DFT results

According to r2SCAN+rVV10, the reaction Ge-Se + H2 → Ge-H + H-Se of one molecule with one Ge-Se bond in amorphous GeSe2 network (product of attack on Ge with 3 Se ligands, at one bond of length 2.53 Å selected for a low TS, leaving Se attached to 2 Ge at 89° relative to the bond) (remark: a learned potential made the glass) has a distance between the attacked Ge and the leaving Se of 4.15 Å, a Ge–H distance (attacked atom to the molecule's attacking atom) of 1.53 Å, a distance between the molecule's attacking and transferred hydrogen atoms of 3.29 Å and a distance between the leaving-group selenium and the transferring hydrogen of 1.48 Å. According to r2SCAN+rVV10, the reaction Ge-Se + CH3OH → Ge-OCH3 + H-Se of one molecule with one Ge-Se bond in amorphous GeSe network (at one 2.58 Å bond picked as typical, with the attacked Ge bonded to 2 Se and 1 Ge, and the leaving Se to 3 Ge at angles of 92° and 93° to the bond, in the product) (remark: a learned potential made the glass; other bonds change too) has a distance between the attacked Ge and the leaving Se of 3.44 Å, a Ge(attacked)–O(molecule) distance of 1.83 Å, a separation between the incoming molecule's O and the transferred H of 2.07 Å and a distance between the leaving-group selenium and the transferring hydrogen of 1.49 Å.